With r2SCAN+rVV10, we obtain for K₃AgCl₄ (potassium silver chloride) (R3m, no. 160) a lowest optical vibration at Γ of 37 cm⁻¹, a highest vibration at Γ, with the longitudinal shift of 224 cm⁻¹ and a mean frequency of the polar vibrations of 95 cm⁻¹. Calculations on α-NaFeO2-type potassium bismuth sulfide with r2SCAN+rVV10 yield a lowest optical vibration at Γ of 66 cm⁻¹, a highest vibration at Γ, with the longitudinal shift of 277 cm⁻¹ and a mean frequency of the polar vibrations of 76 cm⁻¹. With r2SCAN+rVV10, we obtain for scheelite-type thallium perrhenate a lowest optical vibration at Γ of 40 cm⁻¹ and a highest vibration at Γ, with the longitudinal shift of 985 cm⁻¹. With r2SCAN+rVV10, we obtain for Na5Li2P5O16 (C2/c) a lowest optical vibration at Γ of -79 cm⁻¹ and a highest vibration at Γ, with the longitudinal shift of 1320 cm⁻¹. With r2SCAN+rVV10, we obtain for BiCdO₂I (Cmcm, no. 63) a lowest optical vibration at Γ of -19 cm⁻¹ and a highest vibration at Γ, with the longitudinal shift of 575 cm⁻¹. Calculations on CsAlP2O7 (P21/c) with r2SCAN+rVV10 yield a lowest optical vibration at Γ of 35 cm⁻¹ and a highest vibration at Γ, with the longitudinal shift of 1289 cm⁻¹. Calculations on KB3O5 (Cm) with r2SCAN+rVV10 yield a lowest optical vibration at Γ of 66 cm⁻¹ and a highest vibration at Γ, with the longitudinal shift of 1471 cm⁻¹. With r2SCAN+rVV10, we obtain for CsSbB₆O₁₂ (R3, no. 146) a lowest optical vibration at Γ of 76 cm⁻¹ and a highest vibration at Γ, with the longitudinal shift of 1519 cm⁻¹.